Calculated properties

formula; symmetry; system; functional; remark; result
baddeleyite-type hafnium oxide; -; vacancy–vacancy complex (V(O)–V(Hf)); HSE06; "the host may rearrange around v_Hf–v_O(0); the host may rearrange around v_Hf(0)"; binding energy E_b for neutral defects (positive means attraction) 6.19 eV
β-gallium oxide; -; titanium–sulfur complex (Ti(Ga)–S(O)); HSE06; "S_O–Ti_Ga(+5) may not be converged; S_O(+4) may not be converged; the host may rearrange around S_O(+4)"; binding energy E_b for S(O)⁴⁺ + Ti(Ga)⁺ -> (S(O)–Ti(Ga))⁵⁺ (positive means attraction) -1.28 eV
wurtzite GaN; P63mc; Si on Ga's site next to Sn on Ga's site; HSE06; -; binding energy E_b for Si(Ga)⁺ + Sn(Ga)⁺ -> (Si(Ga)–Sn(Ga))²⁺ (positive means attraction) -0.42 eV
alpha-quartz SiO2; P3221; Ge on Si's site next to interstitial K; HSE06; -; binding energy E_b for neutral defects (positive means attraction) 1.69 eV
monoclinic zirconia; P2₁/c; scandium–magnesium complex (Sc(Zr)–Mg(Zr)); HSE06; -; "binding energy E_b for E_F at midgap (positive means attraction) -0.30 eV; binding energy E_b for E_F at the CBM (positive means attraction) -0.30 eV"
4H-silicon carbide; P6₃mc; silicon–germanium complex (Si(C)–Ge(Si)); r2SCAN; Ge_Si–Si_C(0) can rearrange into a lower defect; binding energy E_b for Ge(Si)⁰ + Si(C)⁰ -> (Ge(Si)–Si(C))⁰ (positive means attraction) 0.12 eV
diamond cubic Si; Fd-3m; Ge on Si's site next to interstitial Na; r2SCAN; -; binding energy E_b for Ge(Si)⁰ + Naᵢ⁺ -> (Ge(Si)–Naᵢ)⁺ (positive means attraction) 0.06 eV
α-alumina; -; vacancy–magnesium complex (V(Al)–Mg(Al)); r2SCAN; "Mg_Al–v_Al can rearrange into a lower defect; v_Al can rearrange into a lower defect"; "binding energy E_b for Mg(Al)⁻ + V(Al)⁰ -> (Mg(Al)–V(Al))⁻ (positive means attraction) 0.10 eV; binding energy E_b for Mg(Al)⁻ + V(Al)⁻ -> (Mg(Al)–V(Al))²⁻ (positive means attraction) -0.18 eV; binding energy E_b for Mg(Al)⁻ + V(Al)²⁻ -> (Mg(Al)–V(Al))³⁻ (positive means attraction) -0.42 eV"